Computed values

Formula  Case  Method  Remark  Result
Si(111), with one H on each top Si atom  etch step (*Si)3Si• + IF5(g) → (*Si)3SiF + IF4(g) (the dangling bond taking F from IF5), 1.15 nm² cell  RPBE//r2SCAN+rVV10  not checked against measurements  pre-reaction adsorption energy (negative = favorable) -0.03 eV; ΣE(isolated products) − ΣE(isolated reactants) -1.98 eV
α-cristobalite SiO<sub>2</sub>(101) slab with 4.9 single Si–OH groups per square nanometer of surface  reaction Al-O-H* + InMe3 → Al-O-InMe2* + CH4 (next cycle's ligand exchange; following O-H* + AlMe3 → O-AlMe2* + CH4 and then O-AlMe2* + H2O → O-AlMe(OH)* + CH4 and then O-AlMe(OH)* + H2O → O-Al(OH)2* + CH4; the grafted Al is bonded to one O and one OH of the surface), 1.63 nm² supercell  HSE06-D3(BJ)//r2SCAN+rVV10  not checked against measurements; the reference surface relaxed to a lower form; the starting fragment isn't quite the equation's  adsorption energy prior to reaction (negative values indicate binding) -1.12 eV; final-state energy with the by-product desorbed, referenced to the isolated reactants -1.95 eV; energy of reaction with all products still adsorbed, relative to the isolated reactants -2.20 eV; energy required to desorb the gaseous product 0.24 eV